DFT results

With LAK ΔSCF on r2SCAN geometries, we obtain for an O atom (neighbours Ga at 1.81 Å (which has 4 O), In at 2.13 Å (5 O), In at 2.19 Å (5 O); 2.43 Å from the defect) at interstitial H (charge -1; as H on metal; nearest metals In at 1.8 Å, In at 2.0 Å, In at 2.9 Å, Zn at 3.0 Å and Zn at 3.0 Å) in In-Ga-Zn oxide (amorphous, 1:1:2 metal atomic ratio) (remark: not checked against measurements; a learned potential made the glass; usually not the lowest form at this charge; includes a lasting rearrangement of the glass; without the cell's charged background, about 0.2 eV higher per unit of positive charge) an O 1s XPS binding energy shift vs. the mean over O atoms in the defect-free film of -0.55 eV.
With ωB97X-D3(BJ), we obtain for gaseous AuMe3(PMe3) (name: trimethyl(trimethylphosphine)gold) a Hirshfeld charge on Au of 0.38 e, a least positive partial charge on a single methyl ligand from Hirshfeld population analysis of -0.25 e, a most positive sum of stockholder (Hirshfeld) atomic charges over one methyl ligand of -0.18 e and a Hirshfeld charge on the trimethylphosphine ligand of 0.30 e.
Calculations on the gas-phase dissociation ScEtCl2 → ScCl2 + C2H5 with B2GP-PLYP-D3(BJ)//ωB97X-D3(BJ) (remark: not checked against measurements) yield a dissociation energy at 0 K of 3.01 eV.
Calculations on the reaction Si-O + HF → Si-F + H-O of one molecule with one Si-O bond in Zn2SiO4 in non-crystalline form (at one 1.65 Å bond picked as typical, with the attacked Si bonded to 4 O, and the leaving O to 1 Si and 2 Zn at angles of 117° and 134° to the bond, at the transition state) with r2SCAN+rVV10 (remark: a learned potential made the glass; other bonds change too; the highest of 3 saddles) yield a Bader charge on the attacked Si atom of 3.21 e, a net Bader charge on the departing O of -1.31 e, a Bader charge on the F atom of the molecule of -0.87 e and a partial charge (Bader) on the transferred H of 0.63 e.
Calculations on wurtzite Al0.75Sc0.25N with La on 8.33% of the cation sites (stress-free, one quasi-random Al32Sc12La4N48 cell) with DFT (r2SCAN) (remark: the same calculation in r2SCAN+rVV10 missed its lab check) yield a thickness-mode electromechanical coupling coefficient kt² of 13.7 %.
With r2SCAN+rVV10, we obtain for a surface Si atom (bonded to 4 O, and to N of the adsorbate; 3.0 Å below the adsorbate-free surface's top heavy atom) beside intact adsorbed imidazole on a-SiO2 (4.1 F/nm²) (adsorbed at a surface density of 0.69 × 10¹⁴ per cm²) (remark: one small patch, and a learned potential made the glass; the surface is metastable, as it has a lower form) a min. Si-O bond distance of 1.67 Å, a d_max(Si–O) of 1.71 Å and a Si–N bond length to the adsorbate of 1.89 Å.
Calculations on a Si vacancy near the SiO2/Si(110) interface (4.7 Å into Si from interface 1, 4-fold Si-coordinated site) with hybrid DFT (HSE06) (remark: one site in one model) yield a net magnetic moment (spin only) in charge state +1 of 1 μ_B, a shortest Si···Si separation across the vacancy, charge state +1 of 2.95 Å and a max. Hirshfeld spin per atom (Si, q = +1) of 0.44 μ_B.
Calculations on *SiHF3 → *SiHF2 + *F over Ru(0001) with harmonic transition-state theory on RPBE//rev-vdW-DF2 (remark: the path may rise further; it probably has a faster way to split; only an estimate, as no saddle converged) yield a log10 of the reverse rate constant in s⁻¹ at 300 °C, per site at unit coverages of -0.2 and a log₁₀ of the surface reaction probability per collision from the gas phase at 300 °C of -15.1.
With DD-PBE0 on HSE06 geometries, we obtain for the Ir_Si defect in Si-I (charge 0, spin 1/2, about C3v symmetry, nucleus: Si with 4 Si at 2.35 to 2.36 Å, 7.62 Å from the atom with the most spin, mean of 3 alike) (remark: rough, as it's sensitive to the k-mesh; the isotropic part lacks core polarization) a Fermi-contact hyperfine coupling a for silicon-29 of -4.75 MHz and a b(²⁹Si) (A∥ = a + 2b) of -1.16 MHz.
With ωB97M-V/SMD//B3LYP-D4 with no outer waters, we obtain for the aqueous conversion of [Co(CHO2)(H2O)5]⁺ (octahedral, quartet, ligand bound by 1 carboxyl O) to [Co(CHO2)(H2O)4]⁺ (octahedral, quartet, ligand bound by 2 carboxyl O) (balanced by liquid water; ligand, in any protonation state: formate) (remark: not checked against measurements) a standard Gibbs energy change at 25 °C of 3.0 kJ mol⁻¹.
Calculations on the band of the symmetric Si-C stretch of CH3 bonded to Si (one mode per cell) at the reacting site after the step Ge-H* + SiMe3(NMe2) → Ge-SiMe3* + HNMe2 on hydrogen-terminated germanium (100)-(2×1) with one hydrogen atom at each end of every dimer (1.3 nm² surface cell) with DFT-PBEsol (remark: not checked against measurements; the product may have lower forms) yield an IR band intensity per simulation cell (electric field along the surface normal) of 5.9 km/mol.
Calculations on an In atom (neighbours O at 2.01, 2.06, 2.14, 2.26, 2.36 and 2.51 Å; nearest metal Ga at 3.01 Å; 5.23 Å from the defect) at an O vacancy (charge +1; the missing O was bonded to 2 Ga and 1 Zn; nearest metals Ga at 1.8 Å, Ga at 2.0 Å, Zn at 2.5 Å, Zn at 3.1 Å and In at 3.3 Å) in a-InGaZnO4 (cooling rate 270 K/ps) with HSE06 on r2SCAN geometries (remark: a learned potential made the glass; this form is never the stable one in HSE06) yield a s-orbital spin population in the atom's PAW sphere of 0.001 electrons, a p-projected spin density integrated over the atomic PAW sphere of 0.001 electrons and a d contribution to the atomic spin moment inside the PAW sphere of 0.000 electrons.